Computed values

Crystal	Space group	Case	Theory	Remark	Result
ZrWC2	P-6m2, No. 187	(11-20) surface plane, slab thickness = 7.6 Å	PBEsol	-	density of states within about 0.2 eV of the Fermi level 0.518 states/eV per atom
MnNiP	Pnma	(010) surface, 3.4 Å film	PBE	-	density of states within about 0.2 eV of the Fermi level 0.711 states/eV per atom; spin polarisation near the Fermi level -13.99 %; largest spin moment on one atom 3.268 μB
PdNi2	P-3m1, No. 164	(11-20) surface plane, slab thickness = 6.6 Å	revPBE	-	density of states within about 0.2 eV of the Fermi level 1.771 states/eV per atom; spin polarisation near the Fermi level -74.78 %; largest spin moment on one atom 0.819 μB
FeNiB2	Pmn21, No. 31	(010) surface plane, slab thickness = 15.6 Å	r2SCAN	doubtful	density of states within about 0.2 eV of the Fermi level 0.451 states/eV per atom
HfTi3N4	C2/m	-	r2SCAN	-	density of states within about 0.2 eV of the Fermi level 0.405 states/eV per atom
HfTa2Ge2Si4	C222, No. 21	-	optB86b-vdW	-	density of states within about 0.2 eV of the Fermi level 0.215 states/eV per atom
CsCl-type FeCo	-	(110) surface plane, slab thickness = 4.0 Å	LDA	-	density of states within about 0.2 eV of the Fermi level 0.796 states/eV per atom; spin polarisation near the Fermi level -59.30 %; largest spin moment on one atom 2.910 μB
ordered In0.5Ga0.5Sb	Cm, No. 8	-	LDA	-	density of states within about 0.2 eV of the Fermi level 0.394 states/eV per atom; mean Fermi velocity 9.020 10⁵ m/s
CuIn2	C2/m	-	optB86b-vdW	-	density of states within about 0.2 eV of the Fermi level 0.335 states/eV per atom; mean Fermi velocity 10.64 10⁵ m/s
TiTaRu2	P4/mmm, No. 123	-	r2SCAN	-	density of states within about 0.2 eV of the Fermi level 0.709 states/eV per atom; mean Fermi velocity 3.438 10⁵ m/s
La2Bi	I4/mmm, No. 139	(100) surface plane, slab thickness = 6.9 Å	AM05	-	density of states within about 0.2 eV of the Fermi level 1.568 states/eV per atom
TaNbWS6	Cm, No. 8	2D sheet, 2 layers thick	optB88-vdW	-	density of states within about 0.2 eV of the Fermi level 0.234 states/eV per atom